Calculated properties

Task: estimate the HSE06 result for Mn3FeNi2 in P4/mmm (remark: doubtful: it includes the strain energy of another functional's geometry).
Answer: E_form 0.01 eV atom⁻¹